AlBN2 (#160), neutral antisite boron on the aluminum sublattice (BAl), 64-atom cell, from the pure elements by MACE-MPA-0+D3(BJ) (machine-learned potential) => formation energy -0.03 eV
Sc8C5 (#12), neutral carbon vacancy (VC) (site 2 of 3), 26-atom cell, Sc-rich by DFT (LDA) (remark: doubtful: it includes the strain energy of another functional's geometry) => formation energy 0.38 eV
WMo2Se2Te4 (#187), neutral hydrogen interstitial defect (H(i)), 36-atom cell, from the pure elements by DFT-PBEsol (remark: doubtful: it includes the strain energy of another functional's geometry) => formation energy 0.39 eV
TaW3Mo4 (#47), neutral molybdenum vacancy (VMo) (next to 8 W), 32-atom cell, from the pure elements by PET-OMAD-S (machine-learned potential) => formation energy 3.35 eV
Ba2Ag3ZnAl4 (P-4m2), neutral Al vacancy (site 2 of 3), 40-atom cell, from the pure elements by DFT-HSE06 (remark: doubtful: it includes the strain energy of another functional's geometry) => formation energy 0.68 eV
In3GaAl2P6 (#8), neutral copper interstitial defect (Cu(i)), 36-atom cell, from the pure elements by DFT-HSE06 (remark: doubtful: it includes the strain energy of another functional's geometry) => formation energy 1.92 eV
In4PAsSb2 (#115), neutral antisite indium on the antimony sublattice (InSb), 32-atom cell, from the pure elements by PBEsol+D3 (remark: doubtful: it includes the strain energy of another functional's geometry) => formation energy 1.26 eV
Sn2Ge13Si (#8), neutral interstitial germanium (Ge(i)), 32-atom cell, from the pure elements by AM05 (remark: doubtful: it includes the strain energy of another functional's geometry) => formation energy 2.86 eV
La3Pt3Ge (#2), neutral lanthanum vacancy (VLa) (15-fold site), 28-atom cell, from the pure elements by DFT-HSE06 (remark: doubtful: it includes the strain energy of another functional's geometry) => formation energy 3.80 eV
MgLa2MoO6 (#148), neutral oxygen vacancy (VO), 30-atom cell, from the pure elements by DFT-PBEsol => formation energy 5.42 eV
Hf3Au2CuAl3 (P31m), neutral Au-on-Al antisite, 27-atom cell, from the pure elements by r2SCAN+SOC (remark: doubtful: it includes the strain energy of another functional's geometry) => formation energy -0.19 eV
AgZnBi (#12), neutral antisite bismuth on the silver sublattice (BiAg), 24-atom cell, from the pure elements by DFT-r2SCAN (remark: doubtful: it includes the strain energy of another functional's geometry) => formation energy 1.40 eV
Ti4CoZn3 (#123), neutral antisite cobalt on the zinc sublattice (CoZn) (next to 8 Ti and 6 Zn), 32-atom cell, from the pure elements by r2SCAN+rVV10 (remark: doubtful: the cells may be in different spin or electronic states, so their differences needn't come from the stated change) => formation energy -1.47 eV
In5Al3Sb8 (#6), neutral antimony vacancy (VSb) (site 5 of 8), 32-atom cell, from the pure elements by r2SCAN+SOC (remark: doubtful: it includes the strain energy of another functional's geometry) => formation energy 2.58 eV
PdAl5 (#140), neutral aluminum vacancy (VAl) (10-fold site), 48-atom cell, Al-rich by DFT (LDA) (remark: doubtful: it includes the strain energy of another functional's geometry) => formation energy 0.93 eV
In6AsSb5 (C2), neutral Sb vacancy (site 2 of 5), 36-atom cell, from the pure elements by DFT-PBEsol => formation energy 2.15 eV
Ti2AgAl3 (#156), neutral antisite titanium on the silver sublattice (TiAg), 24-atom cell, from the pure elements by BEEF-vdW => formation energy -0.09 eV
ScHf2Ir9 (#123), neutral iridium vacancy (VIr) (site 1 of 4), 24-atom cell, from the pure elements by DFT (LDA) (remark: doubtful: it includes the strain energy of another functional's geometry) => formation energy 3.23 eV
Sc10Ge3Te3 (P-62m), neutral Ge-on-Te antisite, 32-atom cell, from the pure elements by DFT-r2SCAN => formation energy -0.03 eV
Pb3SnS4 (#166), neutral tin vacancy (VSn), 32-atom cell, from the pure elements by DFT-HSE06 (remark: doubtful: it includes the strain energy of another functional's geometry) => formation energy 1.87 eV
CaYZn4 (#71), neutral calcium vacancy (VCa), 24-atom cell, from the pure elements by MACE-MPA-0 (machine-learned potential) => formation energy 2.15 eV
NbTi3Si3Ge (#6), neutral silicon vacancy (VSi) (site 2 of 3), 32-atom cell, from the pure elements by SG4 (remark: doubtful: it includes the strain energy of another functional's geometry) => formation energy 2.58 eV
VMnIr2 (#123), neutral manganese vacancy (Vac(Mn)), 32-atom cell, from the pure elements by DFT-r2SCAN (remark: doubtful) => formation energy 2.94 eV
Si4C3Ge (#38), neutral silicon vacancy (VSi) (next to 2 C), 32-atom cell, from the pure elements by DFT (LDA) (remark: doubtful: it includes the strain energy of another functional's geometry) => formation energy 0.21 eV